Relaxed structures from a DFT study of As on Ga's site near the interface of HfO2 on GaAs(110)

They can include metastable forms and reference structures, such as a clean host or a free molecule. Learned potentials proposed many of the starting structures, and made any amorphous part.

A periodic cell (As49Ga47H4Hf39O78, charge -1, net moment 1 μB), relaxed in HSE06:
217
Lattice="11.3358 0 0 0 12.0234 0 -0.0142 0.5917 27.5038" pbc="T T T"
Ga 8.156 2.271 0.062
As 1.157 0.233 0.262
As 6.883 4.404 0.272
Ga 2.741 2.136 0.364
As 1.357 4.198 0.425
As 2.916 10.025 0.384
Ga 8.745 10.336 0.426
Ga 2.7 6.185 0.702
Ga 8.457 6.201 0.717
As 1.336 8.211 0.699
As 7.318 8.34 0.662
Ga 5.79 0.156 2.126
As 9.785 2.223 2.158
As 4.276 2.126 2.328
Ga 0.014 0.296 2.371
Ga 11.305 4.133 2.411
Ga 5.647 4.186 2.396
As 4.298 10.167 2.412
As 4.323 6.231 2.489
Ga 5.745 8.219 2.548
As 9.947 10.317 2.541
As 9.981 6.201 2.575
Ga 11.263 8.294 2.668
As 7.047 0.189 4.294
Ga 8.499 2.186 4.271
As 1.417 0.236 4.41
Ga 2.926 2.168 4.395
As 1.456 4.157 4.377
As 7.071 4.179 4.41
Ga 2.825 10.248 4.418
Ga 2.849 6.194 4.462
Ga 8.496 6.172 4.521
As 1.45 8.213 4.547
As 7.136 8.212 4.531
Ga 8.49 10.258 4.495
Ga 5.684 0.191 6.346
As 9.911 2.191 6.319
As 4.269 2.186 6.444
Ga 0.037 4.171 6.384
Ga 5.681 4.19 6.442
As 4.249 10.223 6.42
Ga 0.021 0.21 6.451
As 4.268 6.199 6.47
As 9.946 6.177 6.482
Ga 0.006 8.204 6.53
Ga 5.669 8.217 6.484
As 9.943 10.221 6.479
Ga 8.513 2.191 8.35
As 7.108 12.194 8.347
As 1.46 4.191 8.376
Ga 2.835 10.224 8.448
As 1.406 0.192 8.491
Ga 2.851 2.171 8.461
As 7.083 4.187 8.455
Ga 2.866 6.2 8.492
Ga 8.51 6.191 8.476
As 1.443 8.194 8.511
As 7.095 8.212 8.476
Ga 8.544 10.2 8.501
As 9.976 2.208 10.327
Ga 5.674 12.194 10.339
Ga 0.068 4.201 10.37
As 4.236 2.156 10.481
Ga 5.627 4.181 10.457
As 4.256 6.214 10.52
As 9.935 6.176 10.466
Ga 0.058 8.15 10.545
Ga 5.648 8.24 10.462
As 4.196 10.224 10.472
As 9.995 10.165 10.514
Ga 0.024 12.213 10.561
As 7.29 12.189 12.189
Ga 8.51 2.281 12.26
As 1.521 4.17 12.335
Ga 8.386 6.205 12.379
As 7.024 4.186 12.456
As 7.027 8.225 12.457
Ga 8.568 10.123 12.513
Ga 2.746 10.222 12.518
Ga 2.903 2.123 12.592
As 1.448 8.125 12.59
Ga 2.964 6.147 12.656
As 1.349 12.231 12.67
Ga 5.73 12.104 13.959
As 10.019 2.345 14.213
Ga -0.003 4.501 14.173
As 9.656 6.227 14.435
As 4.199 10.238 14.406
Ga 5.645 8.227 14.514
Ga 11.162 8.185 14.451
As 4.351 2.043 14.56
Ga 5.682 4.151 14.559
As 4.283 6.175 14.748
As 9.774 10.195 14.703
Ga 11.104 12.235 14.694
H 8.969 2.445 15.295
O 1.188 5.085 15.417
O 6.574 11.727 15.594
H 6.631 8.417 15.71
O 6.983 4.111 16.002
O 0.389 8.003 16.318
O 0.052 0.693 16.566
Hf 4.357 11.946 16.633
Hf 8.301 5.586 16.782
Hf 1.573 6.264 16.842
O 8.629 7.925 17.246
O 9.029 3.783 17.354
Hf 10.246 9.091 17.364
Hf 7.237 11.595 17.414
O 3.041 1.194 17.486
O 5.814 1.165 17.488
O 6.51 6.282 17.487
O 2.793 10.767 17.508
O 3.264 7.502 17.638
O 5.395 10.458 17.648
O 8.451 1.305 17.719
Hf 6.878 2.845 17.674
Hf 10.325 2.252 17.774
O 2.855 4.914 17.772
O 5.034 3.759 17.897
O 0.218 5.536 18.029
O 8.984 10.664 17.988
Hf 4.62 5.918 18.08
Hf 1.27 12.138 18.124
O 1.017 2.377 18.293
Hf 3.151 2.994 18.434
Hf 3.802 9.316 18.481
O 0.256 10.27 18.543
O 8.706 5.956 18.753
Hf 7.423 7.61 18.942
O 10.601 7.917 19.051
O 10.737 0.788 19.214
O 5.281 7.783 19.247
O 7.075 11.807 19.516
Hf 10.539 5.909 19.634
O 7.105 3.23 19.69
O 10.393 3.41 19.698
O 2.313 9.102 19.9
Hf 9.142 11.646 19.863
O 4.895 5.23 20.032
O 7.659 9.292 19.99
O 1.945 0.646 20.064
O 4.375 2.059 20.08
O 2.219 3.656 20.113
O 4.375 10.637 20.164
Hf 0.268 9.085 20.317
Hf 0.66 2.293 20.533
O 7.23 6.761 20.778
Hf 8.734 3.422 20.947
Hf 6.359 10.549 20.876
O 8.883 1.367 20.957
O 0.661 6.394 20.991
O 10.348 10.493 21.01
Hf 5.464 3.451 21.052
Hf 3.667 12.431 21.131
O 9.429 5.289 21.266
Hf 5.264 6.835 21.264
O 3.276 6.974 21.349
Hf 2.222 5.128 21.561
O 10.064 8.015 21.7
Hf 3.112 9.053 21.82
O 5.29 8.873 21.865
O 8.109 11.164 21.927
O 0.821 3.668 22.116
O 7.162 4.343 22.101
O 11.277 1.352 22.224
O 1.15 8.831 22.219
O 3.964 4.21 22.277
O 5.422 11.762 22.325
O 2.777 10.971 22.369
Hf 8.152 6.287 22.563
O 3.127 1.464 22.735
Hf 9.233 9.579 22.711
O 5.771 2.404 22.769
Hf 9.382 0.833 22.912
O 9.221 2.998 22.927
Hf 0.155 7.262 23.059
O 7.742 8.248 23.11
O 5.85 6.534 23.183
O 1.64 5.877 23.36
O 9.898 6.15 23.716
O 3.555 8.303 23.737
O 10.101 11.153 23.767
Hf 0.448 2.665 23.883
Hf 4.102 3.008 24.035
Hf 7.406 3.18 23.956
Hf 5.8 8.751 23.961
O 7.667 1.142 24.078
O 10.324 8.692 24.223
Hf 2.926 11.851 24.163
Hf 6.054 12.002 24.232
O 6.973 10.297 24.42
O 7.705 5.336 24.451
O 2.192 3.4 24.614
O 1.367 0.918 24.672
O 10.319 1.445 24.75
O 3.913 5.083 24.824
O 4.364 10.392 24.778
O 4.423 1.041 24.863
O 11.309 4.37 25.039
O 5.811 3.6 25.065
O 0.997 7.519 25.135
O 1.523 10.384 25.123
Hf 5.727 5.743 25.156
Hf 1.995 5.415 25.274
Hf 9.57 5.166 25.441
Hf 11.199 11.787 25.381
Hf 2.852 8.829 25.491
O 5.74 7.677 25.582
O 8.666 3.398 25.791
Hf 10.785 8.492 26.098
O 3.151 6.983 26.37
O 9.697 6.875 26.616
O 10.125 10.382 26.593
H 3.743 2.805 26.673
H 6.414 8.811 26.968
As 7.048 0.654 27.44

A periodic cell (As49Ga47H4Hf39O78, charge -2), relaxed in HSE06:
217
Lattice="11.3358 0 0 0 12.0234 0 -0.0142 0.5917 27.5038" pbc="T T T"
Ga 8.095 2.275 0.066
As 7.094 8.38 0.22
As 6.884 4.436 0.273
As 1.242 0.173 0.394
Ga 2.781 2.178 0.436
As 2.841 10.294 0.392
As 1.372 4.229 0.462
Ga 8.672 10.193 0.473
Ga 2.757 6.234 0.68
Ga 8.344 6.376 0.683
As 1.373 8.304 0.673
Ga 5.796 0.214 2.125
As 9.782 2.251 2.156
Ga 5.818 8.32 2.286
Ga 11.314 0.319 2.45
As 4.303 2.191 2.378
Ga 11.277 4.181 2.407
Ga 5.649 4.261 2.383
As 4.254 10.272 2.408
As 9.947 6.249 2.515
As 4.358 6.326 2.474
As 9.952 10.328 2.542
Ga 11.275 8.308 2.652
As 7.06 0.221 4.295
Ga 8.499 2.225 4.266
Ga 2.918 2.227 4.411
As 1.452 4.219 4.367
As 7.085 4.233 4.395
Ga 2.874 6.244 4.434
As 7.077 8.277 4.425
Ga 2.818 10.293 4.431
As 1.419 0.285 4.451
Ga 8.482 6.258 4.471
As 1.458 8.249 4.539
Ga 8.491 10.272 4.484
Ga 5.692 0.228 6.338
As 9.912 2.236 6.319
As 4.279 2.228 6.45
Ga 0.031 4.226 6.368
Ga 5.698 4.231 6.426
Ga 5.68 8.255 6.427
As 4.255 10.26 6.422
Ga 0.013 0.249 6.47
As 4.278 6.235 6.457
As 9.93 6.231 6.453
Ga 0.009 8.241 6.518
As 9.941 10.255 6.477
As 7.113 0.203 8.346
Ga 8.517 2.226 8.347
As 1.459 4.228 8.364
As 7.094 8.245 8.443
Ga 2.841 10.254 8.444
As 1.412 0.224 8.5
Ga 2.855 2.208 8.458
As 7.089 4.222 8.45
Ga 2.875 6.23 8.478
Ga 8.515 6.229 8.458
As 1.448 8.223 8.503
Ga 8.548 10.229 8.496
As 9.984 2.232 10.325
Ga 5.681 12.22 10.337
Ga 0.075 4.227 10.361
Ga 5.656 8.262 10.437
As 4.24 2.182 10.481
Ga 5.635 4.206 10.452
As 4.261 6.238 10.512
As 9.94 6.201 10.454
Ga 0.066 8.175 10.538
As 4.203 10.247 10.468
As 10 10.189 10.511
Ga 0.032 12.236 10.566
As 7.296 12.207 12.191
Ga 8.521 2.297 12.259
As 1.53 4.188 12.326
Ga 8.395 6.221 12.37
As 7.035 8.241 12.437
As 7.032 4.202 12.453
Ga 8.578 10.138 12.512
Ga 2.755 10.237 12.515
Ga 2.913 2.14 12.595
As 1.453 8.141 12.588
Ga 2.974 6.165 12.651
As 1.356 12.247 12.675
Ga 5.739 12.121 13.966
As 10.034 2.351 14.211
Ga 0.008 4.51 14.166
As 9.661 6.231 14.43
As 4.212 10.247 14.398
Ga 5.66 8.236 14.499
Ga 11.167 8.188 14.453
As 4.354 2.055 14.568
Ga 5.691 4.157 14.56
As 4.295 6.187 14.742
As 9.776 10.196 14.705
Ga 11.11 12.232 14.701
H 8.982 2.467 15.289
O 1.204 5.098 15.402
O 6.585 11.731 15.594
H 6.659 8.42 15.684
O 6.991 4.103 15.999
O 0.399 7.998 16.316
O 0.063 0.666 16.567
Hf 4.371 11.922 16.647
Hf 8.311 5.578 16.785
Hf 1.58 6.255 16.849
O 8.642 7.909 17.244
O 9.042 3.772 17.349
Hf 10.265 9.071 17.384
Hf 7.256 11.58 17.416
O 5.821 1.145 17.501
O 3.048 1.172 17.49
O 6.517 6.273 17.484
O 2.806 10.743 17.519
O 5.413 10.43 17.628
O 8.457 1.295 17.685
Hf 6.883 2.829 17.671
O 3.258 7.489 17.667
Hf 10.331 2.233 17.781
O 2.862 4.896 17.76
O 5.038 3.744 17.894
O 0.216 5.516 18.015
O 9.004 10.644 17.99
Hf 4.625 5.905 18.079
Hf 1.279 12.112 18.133
O 1.022 2.349 18.29
Hf 3.15 2.974 18.439
Hf 3.814 9.311 18.523
O 0.282 10.23 18.56
O 8.714 5.942 18.749
Hf 7.435 7.602 18.944
O 10.604 7.891 19.06
O 10.742 0.756 19.212
O 5.296 7.785 19.238
O 7.109 11.788 19.51
Hf 10.544 5.874 19.634
O 7.115 3.204 19.681
O 10.398 3.38 19.693
Hf 9.164 11.598 19.883
O 4.897 5.23 20.023
O 2.353 9.103 19.97
O 7.669 9.276 20.003
O 1.95 0.626 20.067
O 4.366 2.056 20.072
O 2.196 3.647 20.103
O 4.439 10.708 20.102
Hf 0.291 9.028 20.346
Hf 0.661 2.262 20.546
O 7.236 6.728 20.762
Hf 6.36 10.55 20.882
O 8.905 1.337 20.957
Hf 5.461 3.444 21.045
Hf 8.738 3.382 20.953
O 0.669 6.397 20.965
O 10.37 10.434 21.016
Hf 3.682 12.41 21.13
O 9.438 5.249 21.259
Hf 5.27 6.842 21.25
O 3.28 6.939 21.385
Hf 2.205 5.105 21.568
O 10.056 7.976 21.726
O 5.274 8.873 21.859
Hf 3.081 8.978 21.944
O 8.145 11.152 21.908
O 0.811 3.638 22.123
O 7.172 4.303 22.091
O 11.277 1.319 22.234
O 3.94 4.168 22.246
O 1.126 8.794 22.276
O 5.446 11.766 22.324
O 2.814 10.937 22.365
Hf 8.141 6.236 22.558
O 3.11 1.437 22.732
O 5.76 2.393 22.749
Hf 9.212 9.541 22.727
Hf 9.375 0.8 22.925
O 9.219 2.958 22.938
O 5.849 6.483 23.146
Hf 0.119 7.229 23.119
O 7.737 8.187 23.094
O 1.612 5.849 23.359
O 9.873 6.096 23.721
O 10.129 11.115 23.748
O 3.594 8.275 23.807
Hf 0.435 2.627 23.902
Hf 4.086 2.977 24.015
Hf 7.392 3.14 23.961
Hf 5.828 8.71 23.969
O 7.654 1.105 24.075
Hf 2.927 11.828 24.168
O 10.293 8.666 24.251
O 7.044 10.264 24.326
Hf 6.045 11.942 24.259
O 7.684 5.289 24.446
O 2.176 3.356 24.624
O 1.369 0.893 24.694
O 10.319 1.388 24.776
O 3.897 5.033 24.767
O 4.441 10.404 24.755
O 4.414 1.024 24.86
O 5.794 3.542 25.066
O 11.281 4.322 25.065
Hf 5.704 5.692 25.147
O 1.57 10.38 25.136
O 0.912 7.41 25.186
Hf 1.973 5.377 25.275
Hf 11.208 11.707 25.365
Hf 9.542 5.136 25.462
O 5.759 7.604 25.545
Hf 2.961 8.816 25.619
O 8.642 3.363 25.797
Hf 10.765 8.446 26.13
O 3.119 6.855 26.329
O 9.67 6.841 26.624
O 10.152 10.37 26.6
H 3.736 2.797 26.71
H 4.065 9.022 27.114
As 7.06 0.642 27.471

A periodic cell (As49Ga47H4Hf39O78, charge -3, net moment 1 μB), relaxed in HSE06:
217
Lattice="11.3358 0 0 0 12.0234 0 -0.0142 0.5917 27.5038" pbc="T T T"
Ga 8.083 2.276 0.07
As 7.123 8.373 0.228
As 6.816 4.404 0.296
As 3.089 10.557 0.306
As 1.286 0.179 0.368
Ga 2.786 2.156 0.424
As 1.353 4.147 0.447
As 1.248 8.22 0.549
Ga 8.702 10.196 0.458
Ga 2.585 6.222 0.66
Ga 8.272 6.319 0.731
Ga 5.821 0.22 2.147
As 9.789 2.234 2.152
Ga 5.764 8.323 2.242
Ga -0.001 0.294 2.42
As 4.29 2.17 2.384
Ga 11.265 4.178 2.397
Ga 5.579 4.262 2.387
As 4.284 6.329 2.409
As 4.279 10.319 2.398
As 9.924 6.234 2.528
As 9.961 10.315 2.539
Ga 11.286 8.289 2.565
As 7.084 0.23 4.311
Ga 8.504 2.234 4.26
As 1.412 0.28 4.446
Ga 2.906 2.221 4.407
As 1.448 4.22 4.36
As 7.058 4.228 4.384
Ga 2.866 6.253 4.408
As 7.054 8.267 4.391
Ga 2.811 10.288 4.397
Ga 8.46 6.245 4.468
As 1.441 8.249 4.496
Ga 8.484 10.258 4.464
Ga 5.69 0.225 6.33
As 9.913 2.244 6.318
As 4.272 2.222 6.448
Ga 0.031 4.232 6.358
Ga 5.689 4.227 6.418
As 4.272 6.235 6.44
As 9.921 6.231 6.447
Ga 5.678 8.254 6.404
As 4.249 10.257 6.401
Ga 0.001 0.245 6.455
Ga 0.009 8.24 6.485
As 9.933 10.248 6.466
As 7.11 0.202 8.344
Ga 8.514 2.228 8.34
As 1.46 4.231 8.358
As 7.085 4.224 8.445
As 7.09 8.245 8.43
Ga 2.841 10.254 8.426
As 1.405 0.222 8.491
Ga 2.851 2.206 8.452
Ga 2.877 6.234 8.463
Ga 8.514 6.231 8.451
As 1.444 8.224 8.483
Ga 8.546 10.228 8.484
As 9.982 2.234 10.322
Ga 5.683 12.222 10.336
Ga 0.075 4.229 10.352
Ga 5.636 4.208 10.447
As 9.939 6.204 10.449
Ga 5.657 8.265 10.425
As 4.239 2.184 10.478
As 4.26 6.241 10.504
Ga 0.068 8.178 10.524
As 4.201 10.248 10.457
As 9.998 10.191 10.504
Ga 0.034 12.237 10.558
As 7.295 12.212 12.195
Ga 8.525 2.301 12.26
As 1.532 4.192 12.318
Ga 8.396 6.225 12.367
As 7.036 8.246 12.426
As 7.032 4.205 12.452
Ga 8.582 10.143 12.509
Ga 2.758 10.24 12.508
Ga 2.917 2.143 12.592
Ga 2.975 6.171 12.646
As 1.451 8.145 12.58
As 1.358 12.25 12.671
Ga 5.741 12.128 13.976
As 10.044 2.357 14.212
Ga 0.013 4.521 14.159
As 9.66 6.235 14.428
As 4.214 10.253 14.395
Ga 5.664 8.243 14.491
Ga 11.167 8.193 14.451
As 4.352 2.062 14.572
Ga 5.689 4.162 14.562
As 4.297 6.198 14.737
As 9.776 10.201 14.703
Ga 11.117 12.233 14.703
H 8.994 2.475 15.291
O 1.225 5.124 15.373
O 6.584 11.734 15.602
H 6.672 8.425 15.668
O 6.988 4.107 15.998
O 0.402 8.004 16.31
O 0.076 0.657 16.565
Hf 4.381 11.909 16.662
Hf 8.305 5.583 16.784
Hf 1.579 6.257 16.847
O 8.64 7.923 17.238
O 9.038 3.773 17.35
Hf 10.277 9.072 17.396
Hf 7.266 11.581 17.427
O 5.825 1.145 17.511
O 3.056 1.165 17.497
O 6.508 6.285 17.479
O 2.814 10.735 17.531
O 5.424 10.424 17.628
O 8.461 1.3 17.663
Hf 6.886 2.83 17.674
O 2.86 4.894 17.75
O 3.241 7.492 17.696
Hf 10.334 2.231 17.784
O 5.041 3.752 17.897
O 0.19 5.5 17.968
O 9.016 10.644 17.993
Hf 4.618 5.912 18.084
Hf 1.285 12.104 18.142
O 1.028 2.347 18.286
Hf 3.156 2.972 18.442
Hf 3.81 9.319 18.572
O 0.298 10.212 18.568
O 8.708 5.955 18.735
Hf 7.433 7.616 18.937
O 10.602 7.879 19.058
O 10.751 0.743 19.205
O 5.293 7.802 19.238
O 7.137 11.794 19.514
Hf 10.546 5.856 19.613
O 7.115 3.201 19.68
O 10.402 3.367 19.682
Hf 9.185 11.575 19.9
O 4.878 5.254 20.025
O 2.374 9.13 20.027
O 7.661 9.282 20.008
O 1.961 0.631 20.07
O 4.371 2.07 20.074
O 2.204 3.653 20.1
O 4.481 10.772 20.074
Hf 0.31 8.98 20.366
Hf 0.672 2.267 20.545
O 7.224 6.728 20.744
O 0.69 6.402 20.903
Hf 6.364 10.572 20.897
O 8.93 1.324 20.956
Hf 8.741 3.364 20.952
Hf 5.457 3.463 21.049
O 10.382 10.385 21.015
Hf 3.693 12.418 21.136
O 9.431 5.233 21.215
Hf 5.264 6.876 21.249
O 3.283 6.952 21.433
Hf 2.199 5.118 21.574
O 10.024 7.937 21.758
O 5.26 8.897 21.868
O 8.175 11.153 21.904
O 0.816 3.646 22.12
O 7.18 4.311 22.079
Hf 3.041 8.946 22.074
O 11.291 1.315 22.22
O 3.945 4.192 22.259
O 1.088 8.763 22.317
O 5.468 11.779 22.348
O 2.856 10.939 22.382
Hf 8.136 6.227 22.531
O 3.122 1.458 22.73
O 5.771 2.414 22.739
Hf 9.209 9.528 22.751
Hf 9.397 0.79 22.938
O 9.222 2.952 22.933
O 5.831 6.504 23.148
O 7.734 8.16 23.11
Hf 0.068 7.201 23.191
O 1.632 5.885 23.36
O 9.85 6.005 23.651
O 10.176 11.099 23.724
Hf 0.464 2.598 23.898
O 3.603 8.378 23.905
Hf 4.094 3.002 24.026
Hf 7.395 3.15 23.954
Hf 5.842 8.717 23.969
O 7.678 1.117 24.08
Hf 2.975 11.853 24.179
O 10.296 8.668 24.279
O 7.111 10.258 24.277
Hf 6.087 11.94 24.292
O 7.678 5.293 24.44
O 2.192 3.365 24.61
O 1.401 0.886 24.685
O 4.459 1.058 24.845
O 10.354 1.345 24.775
O 3.893 5.063 24.841
O 4.556 10.452 24.83
O 11.282 4.247 25.042
O 5.802 3.562 25.059
Hf 5.707 5.706 25.154
O 1.688 10.415 25.15
Hf 1.924 5.384 25.293
O 0.532 7.047 25.275
Hf 9.566 5.11 25.431
Hf 11.259 11.647 25.356
O 5.682 7.629 25.563
O 8.637 3.368 25.8
Hf 3.161 8.986 25.836
Hf 10.62 8.337 26.209
O 2.97 6.99 26.285
O 10.135 10.368 26.582
H 3.762 2.792 26.715
O 9.481 6.751 26.65
H 4.267 9.095 27.325
As 7.068 0.634 27.473

A periodic cell (As49Ga47H4Hf39O78, charge -4), relaxed in HSE06:
217
Lattice="11.3358 0 0 0 12.0234 0 -0.0142 0.5917 27.5038" pbc="T T T"
Ga 8.089 2.26 0.071
As 3.41 10.859 0.149
As 7.155 8.364 0.238
As 1.319 0.114 0.337
As 6.804 4.381 0.309
Ga 2.75 2.11 0.388
As 1.342 4.122 0.439
As 1.21 8.223 0.53
Ga 8.719 10.204 0.464
Ga 2.51 6.227 0.653
Ga 8.257 6.291 0.759
Ga 5.774 0.161 2.116
As 9.805 2.201 2.143
Ga 5.727 8.298 2.208
As 4.252 10.275 2.344
Ga 0.031 0.254 2.389
As 4.268 2.131 2.352
Ga 5.54 4.225 2.379
Ga 11.258 4.162 2.382
As 4.256 6.297 2.383
As 9.918 6.214 2.545
Ga 11.283 8.275 2.542
As 9.96 10.303 2.556
Ga 8.504 2.207 4.245
As 7.075 0.218 4.294
As 1.418 0.254 4.437
Ga 2.907 2.199 4.385
As 1.446 4.199 4.351
As 7.047 4.202 4.369
Ga 2.861 6.237 4.392
As 7.039 8.246 4.371
Ga 2.814 10.257 4.357
Ga 8.443 6.225 4.467
As 1.429 8.228 4.487
Ga 8.464 10.243 4.459
Ga 5.692 0.209 6.313
As 9.912 2.226 6.309
Ga 0.031 4.215 6.347
Ga 0 0.225 6.437
As 4.269 2.204 6.438
Ga 5.687 4.207 6.405
As 4.271 6.219 6.43
As 9.914 6.211 6.446
Ga 5.677 8.239 6.387
As 4.245 10.242 6.381
Ga 0.003 8.221 6.473
As 9.927 10.23 6.46
As 7.107 0.189 8.339
Ga 8.514 2.213 8.33
Ga 2.851 2.192 8.44
As 1.459 4.218 8.352
As 7.083 4.211 8.439
Ga 8.513 6.218 8.448
As 7.088 8.234 8.421
Ga 2.845 10.241 8.408
As 1.404 0.208 8.481
Ga 2.879 6.222 8.451
As 1.443 8.211 8.476
Ga 8.547 10.216 8.478
As 9.983 2.225 10.318
Ga 0.077 4.22 10.346
Ga 5.684 12.213 10.332
Ga 5.638 4.198 10.442
As 9.94 6.196 10.448
Ga 5.66 8.256 10.416
As 4.2 10.239 10.45
As 4.238 2.174 10.472
As 4.261 6.233 10.499
Ga 0.071 8.171 10.518
As 9.999 10.183 10.502
Ga 0.038 12.228 10.551
As 7.296 12.208 12.196
Ga 8.53 2.297 12.26
As 1.534 4.187 12.314
Ga 8.4 6.221 12.366
As 7.038 8.243 12.42
As 7.034 4.2 12.451
Ga 8.586 10.14 12.507
Ga 2.764 10.235 12.506
Ga 2.921 2.138 12.588
Ga 2.978 6.167 12.641
As 1.451 8.142 12.58
As 1.36 12.245 12.669
Ga 5.748 12.127 13.984
As 10.05 2.358 14.213
Ga 0.02 4.526 14.158
As 9.661 6.235 14.43
As 4.217 10.253 14.396
Ga 5.668 8.243 14.485
Ga 11.167 8.194 14.455
As 4.354 2.061 14.571
Ga 5.691 4.163 14.563
As 4.299 6.2 14.732
As 9.777 10.202 14.704
Ga 11.122 12.232 14.708
H 9 2.479 15.293
O 1.239 5.142 15.358
O 6.589 11.739 15.61
H 6.679 8.421 15.66
O 6.985 4.111 16
O 0.402 8.011 16.312
O 0.082 0.655 16.568
Hf 4.383 11.909 16.673
Hf 8.302 5.59 16.79
Hf 1.578 6.262 16.848
O 8.637 7.928 17.237
O 9.033 3.776 17.352
Hf 10.279 9.075 17.409
Hf 7.268 11.585 17.441
O 5.823 1.15 17.519
O 3.058 1.169 17.502
O 6.502 6.292 17.48
O 2.818 10.738 17.541
O 5.427 10.427 17.631
O 8.46 1.306 17.66
Hf 6.885 2.835 17.68
O 3.232 7.498 17.708
Hf 10.334 2.235 17.791
O 2.856 4.9 17.751
O 5.038 3.762 17.901
O 0.167 5.499 17.937
O 9.02 10.648 17.998
Hf 4.613 5.922 18.094
Hf 1.286 12.104 18.152
O 1.028 2.354 18.285
Hf 3.156 2.977 18.451
Hf 3.806 9.326 18.601
O 0.306 10.206 18.573
O 8.703 5.96 18.734
Hf 7.429 7.625 18.942
O 10.588 7.881 19.066
O 10.754 0.743 19.205
O 5.291 7.816 19.239
O 7.144 11.8 19.521
Hf 10.549 5.85 19.604
O 7.115 3.208 19.682
O 10.403 3.371 19.677
Hf 9.191 11.572 19.916
O 4.873 5.276 20.03
O 7.654 9.29 20.009
O 1.968 0.645 20.069
O 4.372 2.087 20.075
O 2.204 3.668 20.105
O 2.381 9.142 20.055
O 4.496 10.797 20.069
Hf 0.319 8.958 20.384
Hf 0.676 2.278 20.55
O 7.221 6.735 20.744
O 0.715 6.423 20.847
Hf 6.363 10.584 20.914
O 8.941 1.329 20.957
Hf 8.743 3.369 20.956
O 10.386 10.367 21.019
Hf 5.454 3.483 21.056
Hf 3.701 12.431 21.145
O 9.436 5.239 21.202
Hf 5.263 6.897 21.265
O 3.285 6.967 21.467
Hf 2.188 5.138 21.589
O 10.01 7.93 21.794
O 5.251 8.913 21.88
O 8.186 11.16 21.901
O 0.803 3.668 22.115
O 7.186 4.324 22.075
Hf 3.032 8.943 22.142
O 11.299 1.324 22.216
O 3.941 4.212 22.261
O 1.075 8.758 22.337
O 2.866 10.949 22.382
O 5.475 11.797 22.357
Hf 8.142 6.24 22.53
O 3.118 1.476 22.724
O 5.771 2.437 22.735
Hf 9.196 9.537 22.779
Hf 9.406 0.797 22.949
O 9.226 2.961 22.931
O 7.722 8.162 23.116
O 5.821 6.509 23.153
Hf 0.043 7.224 23.25
O 1.619 5.919 23.371
O 9.851 5.982 23.639
O 10.178 11.105 23.731
Hf 0.469 2.608 23.899
Hf 4.094 3.021 24.036
Hf 7.4 3.163 23.954
O 3.611 8.436 23.963
Hf 5.83 8.733 23.997
O 7.683 1.131 24.073
Hf 2.977 11.87 24.181
O 10.278 8.676 24.314
O 7.13 10.268 24.257
Hf 6.095 11.95 24.321
O 7.683 5.301 24.438
O 2.194 3.4 24.587
O 1.413 0.915 24.69
O 4.465 1.083 24.828
O 10.365 1.35 24.769
O 3.896 5.087 24.868
O 4.59 10.485 24.855
O 11.283 4.237 25.045
O 5.807 3.572 25.059
O 1.684 10.451 25.12
Hf 5.718 5.711 25.168
Hf 1.918 5.409 25.313
O 0.45 7 25.314
Hf 9.576 5.11 25.434
Hf 11.28 11.648 25.373
O 5.734 7.627 25.577
O 8.636 3.373 25.798
Hf 3.163 9.076 25.958
O 2.922 7.041 26.282
Hf 10.568 8.326 26.262
O 10.127 10.377 26.583
H 3.729 2.823 26.682
O 9.446 6.718 26.678
H 4.317 9.027 27.402
As 7.074 0.618 27.457
